First-principles data

PET-OMat-S+D3(BJ) (machine-learned potential) gives the Cd<sub>Ga</sub> defect (site 4 of 5) in Ga<sub>5</sub>AlNP<sub>5</sub> (Pm) (sublattice concentration 1/10) a substitutional energy of 1.50 eV.